First-principles data

At the rSCAN level, Zr₂GeAs₃ (P4̄m2, no. 115) shows a density of states within about 0.2 eV of the Fermi level of 0.307 states/eV per atom. According to MACE-MPA-0 (machine-learned potential), NaAg2ScCl6 (R3) (remark: without LO-TO splitting) has a highest zone-center phonon frequency of 264 cm⁻¹. According to MACE-MPA-0 (machine-learned potential), Mg2Ga2O5 (P63/mmc) has a volume of 11 Å³ per atom. According to GGA-PBEsol, Ir₃Se₂Te₄ (C2/m, no. 12) (+0.75% [100] uniaxial strain) has a density of states within about 0.2 eV of the Fermi level of 0.173 states/eV per atom, an energy relative to the unstrained cell of 0.660 meV/atom and a uniaxial stress, positive in tension of 1.299 GPa. At the WC level, Ba₂CaS₃ (P3̄m1, no. 164) shows a volume of 29 Å³ per atom. According to PET-OMat-S (machine-learned potential), LiAl2 (Fm-3m) has a formation energy of 0.2 eV per atom. At the GGA-PBEsol level, Ce₂O₂S (P3̄m1, no. 164) (under biaxial strain of +2% in the (0001) plane) shows a strain normal to the (0001) plane of -1.533 %. According to MACE-MPA-0 (machine-learned potential), Nb3Al2Mo3 (Immm) has a bulk modulus of 197 GPa.